DFT results

Formula & Symmetry & System & Method & Remark & Energy with respect to the ferromagnetically initialized state [meV per Ni atom] \\
\hline
tetragonal Pd$_{2}$Ni & I4/mmm & alternating spin-up and spin-down (001) planes & HSE03 & doubtful: it includes the strain energy of another functional's geometry & 34.42 \\
tetragonal MgPt$_{2}$Ni & P4/mmm & alternating spin-up and spin-down (001) planes & HSEsol & doubtful: it includes the strain energy of another functional's geometry & -21.65 \\
Cu3Au-type PtNi$_{3}$ & - & without spin polarization & BLYP+SOC & doubtful: it includes the strain energy of another functional's geometry & 34.08 \\
tetragonal Ni$_{3}$Pd & I4/mmm & without spin polarization & r²SCAN & doubtful: it includes the strain energy of another functional's geometry & 144.8 \\
tetragonal NiNbGe$_{2}$ & P4/nmm & alternating spin-up and spin-down (100) planes & r²SCAN & doubtful: it includes the strain energy of another functional's geometry & 31.19 \\
hexagonal PdPtNi$_{6}$ & P$\bar{6}$m2 & without spin polarization & r²SCAN & doubtful: it includes the strain energy of another functional's geometry & 113.9 \\
rhombohedral PtPdNi$_{2}$ & R$\bar{3}$m & without spin polarization & N12 & doubtful: it includes the strain energy of another functional's geometry & 39.07 \\